Calculated properties

formula, space group, method, result
As₂CrNaO₇, C2, r²SCAN+U, magnetic moment per atom 0.00 μB/atom
Br₈Ga₃Rb, C2/m, r²SCAN+rVV10 shifted to the HSE06 gap, "n (E ∥ b, λ = 589 nm) 1.87; refractive index at 589 nm in a direction 36° from the a axis 1.87; principal refractive index at 589 nm (axis inclined 41° to c) 1.93"
FePW, Pnma, r²SCAN, number of electrons in occupied 5d states per W atom 5.2; normalized first moment of the occupied W 5d projected density of states about E_F -3.65 eV; number of electrons in occupied 3d states per Fe atom 7.1; normalized first moment of the occupied Fe 3d projected density of states about E_F -2.29 eV; number of electrons in occupied 3p states per P atom 3.5; normalized first moment of the occupied P 3p projected density of states about E_F -6.30 eV
Al₂O₁₂Se₄Zn, Pc, r²SCAN, average Bader charge of Zn 1.40 e; average Bader charge of Al 2.61 e; average Bader charge of Se 2.15 e; average Bader charge of O -1.27 e
AuGaZn₄, Imma, r²SCAN, Bader volume averaged over Au sites 21.2 Å^3; Bader volume averaged over Zn sites 13.7 Å^3; Bader volume averaged over Ga sites 16.9 Å^3
NbRb₂S₃, P1̄, r²SCAN+rVV10, m_h* (4° from a) 2.4 m_0; effective hole mass at 20 degrees from the direction perpendicular to the a–c plane 11 m_0; hole eff. mass (18° from [11̄1̄]) 27 m_0
C₈H₁₈I₄Si₂, P1̄, r²SCAN+rVV10 shifted to the HSE06 gap, static index of refraction (electronic only) 1.86; ion-clamped dielectric constant 3.44; n at 589 nm 1.91; long-wavelength Δn 0.163; birefringence value (Δn) at λ = 589 nm 0.190; Abbe no. 23
Li₄MgNi₃O₈, P2/c, r²SCAN+U, m_e* (DOS) 1.8 m_0; N_c at room temperature 6.2e+19 cm⁻³; splitting between the lowest CB and the next like-spin CB 0.00 eV; spin splitting between the conduction band edges 0.42 eV; effective hole mass 1.4 m_0; valence-band density-of-states effective mass 1.0 m_0